DFT results

Within r2SCAN+D4, triclinic WOF4 (P-1) is found to have a ρ of 5.27 g/cm^3 and an energy above the lowest-energy combination of other phases of 41 meV per atom. As measured, WOF4 (monoclinic, C2/m) has a density of 5.07 g/cm³ (298 K).
LaBeSi (P63/mmc) was studied in r²SCAN, where its V/N equals 20.5 Å³ per atom.